Simulation summary

C28H16N2 [#15], +2.4% shear strain between [010] and [001] | HSE06+D3(BJ) (remark: doubtful) | harmonic mean of the directional hole effective masses 5.717 m0
CdTiSO6 [P-31c] | mBJ | harmonic mean of the directional hole effective masses 1.792 m0
CdPbO3 [R-3] | r²SCAN (remark: doubtful: the gap is so narrow that the bands may be inverted) | harmonic mean of the directional hole effective masses 2.038 m0
Na3AsS4 [#31] | GGA-PBEsol (remark: doubtful) | harmonic mean of the directional hole effective masses 2.833 m0
Ga2TeSe2 [P1], +2.4% biaxial strain in the (001) plane, other dimensions held | GLLB-SC | harmonic mean of the directional hole effective masses 0.407 m0
FeLiF6 [#148] | PBEsol+SOC (remark: doubtful) | harmonic mean of the directional hole effective masses 8.673 m0
MgTa2O6 [C2/m] | r²SCAN (remark: doubtful) | harmonic mean of the directional hole effective masses 2.800 m0
rosiaite (PbSb2O6), -3% biaxial strain in the (0001) plane | DFT-LDA | harmonic mean of the directional hole effective masses 0.601 m0 | E_strain 22.74 meV/atom | mean biaxial stress (tension positive) -8.636 GPa
ZnBe4S5 [#119] | mBJ | harmonic mean of the directional hole effective masses 0.713 m0
WZn3N4 [#121] | r²SCAN (remark: doubtful) | harmonic mean of the directional hole effective masses 0.852 m0
octafluoronaphthalene (C10F8) | r2SCAN+D3(BJ) | harmonic mean of the directional hole effective masses 8.572 m0
C2H14F4O5SeZr [#2] | HSE06+D3(BJ) (remark: doubtful) | harmonic mean of the directional hole effective masses 7.546 m0
C4H10NO5Re [#29], at 0.5 GPa | r2SCAN+D3(BJ) (remark: doubtful) | harmonic mean of the directional hole effective masses 7.903 m0
Sc2MgO4 [#64], on the lattice of MgLu2O4 | mBEEF (remark: doubtful) | harmonic mean of the directional hole effective masses 1.271 m0
SrAsP [#33] | mBEEF | harmonic mean of the directional hole effective masses 1.489 m0
In2Al3N5 [#71], on the lattice of Sc3In2N5 | rSCAN | harmonic mean of the directional hole effective masses 0.639 m0